| Compound | Space group | System | Method | Remark | Result |
|---|---|---|---|---|---|
| cubic Al2 Co1 Cu1 | Fm-3m | - | r²SCAN | - | density of states N(E) averaged over approximately E_F ± 0.2 eV 0.519 states/eV per atom; mean Fermi speed 5.477 10⁵ m/s; intraband plasma frequency ω_p (isotropic average) 6.289 eV; direction-averaged ρλ 7.894 10⁻¹⁶ Ω m² |
| rhombohedral Bi2 Na1 O6 Ta1 | R3 | +3% biaxial strain in the (10-10) plane | r²SCAN | - | total (electronic + ionic) dielectric constant 25 |
| monoclinic Be2 Cd1 Se3 | Cc | - | HSE | - | mass density 4.993 g/cm3; average nearest-neighbor distance 2.292 angstrom; unit-cell edge length a 6.672 angstrom; unit-cell edge length b 11.67 angstrom; unit cell dimension c 6.603 angstrom; interaxial angle β in the conventional cell 108.1 degrees |
| monoclinic Ac1 B1 Li2 S1 Se3 | Cm | - | r²SCAN | - | m_h* (harmonic average over directions) 0.664 mₑ; highest phonon frequency at q = 0 for the cell used in the calculation 625.6 cm-1; mixing energy relative to Li2AcBS4 and Li2AcBSe4 in the I-42m structure 3.354 meV/atom |
| tetragonal C4 Ge1 Si3 Sn2 | I-4m2 | - | PBEsol+SOC | doubtful: it includes the strain energy of another functional's geometry | formation enthalpy 0.4 eV atom⁻¹ |
| tetragonal Au1 Ga3 Ni4 | P4/mmm | - | HSE | - | calculated band-gap energy 0.0 eV |
| rhombohedral Al3 Ga2 In2 Sb7 | R3m | - | OFR2 | doubtful: it includes the strain energy of another functional's geometry | formation enthalpy -0.2 eV atom⁻¹ |
| cubic Ca6 Ga1 In1 O2 | Fm-3m | at 4 GPa | r²SCAN+SOC | - | density of states N(E) averaged over approximately E_F ± 0.2 eV 0.661 states/eV per atom |
| rhombohedral ordered Hg0.4Mg0.6S | R3m | - | HSEsol | - | cell volume per atom 23 Å³ per atom |
| ScZnAlO4 | R3m | -2.4% uniaxial strain along [0001] | PET-OMat-S (machine-learned potential) | - | cell volume per atom 11 Å³ per atom |
| CaPt2Zn3 | P6/mmm | - | LDA | - | cell volume per atom 16 Å³ per atom |
| In2Ge2ScGaSe6 | C2 | - | r²SCAN | - | cell volume per atom 24 Å³ per atom |
| tetragonal Co1 Mg4 | I4/m | - | BEEF-vdW | - | density of states N(E) averaged over approximately E_F ± 0.2 eV 0.415 states/eV per atom |
| rhombohedral Au3 K1 Na2 P1 Sb1 | R3m | +1.6% biaxial strain in the (0001) plane | PET-OMat-S (machine-learned potential) | - | frequency of the lowest Γ-point optical mode (negative values denote imaginary frequencies) 32.37 cm-1 |
| orthorhombic Au2 Rb2 S1 Se3 | Amm2 | - | mTASK | doubtful | m_h* (harmonic average over directions) 3.667 mₑ |
| rhombohedral ordered AlSe0.5S0.5 | R3m | - | HSE | - | calculated band-gap energy 0.0 eV |